First-principles data

Compound  Symmetry  Case  Functional  Index of refraction n(λ → ∞) at the independent-particle level with spin-orbit effects  Independent-particle birefringence in the long-wavelength limit including SOC
Ac4TeSeS4  P2/m  gap: HSE06, wavelength: 589, thickness: 500  r2SCAN with spin-orbit coupling, by independent particles and with the shift to HSE06's gap, at long wavelengths  2.40  0.031